Calculated properties

Compound; Symmetry; System; Functional; γ_surf [J/m2]
MgZnSi2N4; Pc; (210) surface; r2SCAN; 2.3